Calculated properties

Q: What does r²SCAN+rVV10 with HSE06 band edges give for Pmn21 Cu2HgSiSe4(110) on Fm-3m CaO(100)?
A: The VBO (Cu2HgSiSe4 − CaO) is 1.09 eV and the CBO (Cu2HgSiSe4 − CaO) is -3.19 eV.

Q: What does r²SCAN+rVV10 give for a bilayer with GeS on top of InSe?
A: The binding energy per unit area is 15.24 meV/Å^2, the d_int is 3.287 Å and the interface dipole is 0.032 eV.